Q: What does HSE06 give for W on Ga's site with added H near the interface of amorphous HfO2 on amorphous InGaZnO4 (1.4 Å into the amorphous InGaZnO4 from interface 1) (remark: one site in one model; this method missed its lab check)?
A: The isotropic part of the 115In hyperfine tensor at the atom with the largest spin, charge state +3 is 3242.0 MHz.